Calculated properties

According to r2SCAN+rVV10, CsTlAgBr6 (C2) has a volume of 38.3 Å³/atom.
At the r²SCAN level, InAg₂BaGe (Imm2, No. 44) shows a states at the Fermi level of 0.42 per eV per atom.